crystal	space group	system	method	volume that one added B atom takes up [Å³]	change of the cell's net moment with one B atom added [μB]
MgSnN2	Pna21	interstitial B	r²SCAN	21.4	0.00
monoclinic Li₅As₄	C2/m	B in an interstitial position (Bᵢ)	r²SCAN	14.7	0.00
beta-trisilicon tetranitride	-	B in an interstitial position (Bᵢ)	r²SCAN	10.8	1
orthorhombic Mg₂InSbN₄	Pmn2₁	B in an interstitial position (Bᵢ)	r²SCAN	23.6	0.00